DFT results

Within optB88-vdW, the silver gold mercury oxide AgAu3Hg2O8 (space group P-1) (remark: doubtful: it includes the strain energy of another functional's geometry) is found to have an energy of mixing ΔE_mix (reference states: Ag2HgO4 and Au2HgO4, both in space group I41/a) of -3.249 meV/atom.